{"formula": "Mg₂TiO₄(110)", "sg": "P4₁22", "xc": "DFT-r2SCAN", "adsorption energy of the undissociated H₂ molecule with the r²SCAN meta-GGA [eV]": -0.13}
{"formula": "Cu₂CdGeTeSe₃(010)", "sg": "Cm", "xc": "DFT-r2SCAN", "adsorption energy of the undissociated H₂ molecule with the r²SCAN meta-GGA [eV]": -0.08}
{"formula": "PrYMg₄(111)", "sg": "F4̄3m", "xc": "DFT-r2SCAN", "adsorption energy of the undissociated H₂ molecule with the r²SCAN meta-GGA [eV]": -0.15}
{"formula": "Cu₂MgSnS₄(102)", "sg": "I4̄2m", "xc": "DFT-r2SCAN", "adsorption energy of the undissociated H₂ molecule with the r²SCAN meta-GGA [eV]": -0.14}